Calculated properties

Crystal  Space group  Theory  Remark  ΔEf [eV/atom]
CdCu2Se2SiTe2  Fmm2  MACE-MPA-0 (machine-learned potential)  -  -0.28
CrZn  P4/nmm  HSE06  -  0.67
C12H10O2  P21/c  LDA  doubtful: it includes the strain energy of another functional's geometry  0.00
Ba4AsO6  R-3c  r2SCAN  -  -2.38
Ir3Ga  Fm-3m  BEEF-vdW  -  0.18
C5Si5Sn2Ti2  R3m  MACE-MPA-0 (machine-learned potential)  -  0.32
Ba2CdF2Se2  P-4m2  MS0  -  -2.54
Bi2FeO6Pb  R3  HSE06  doubtful: it includes the strain energy of another functional's geometry  -0.97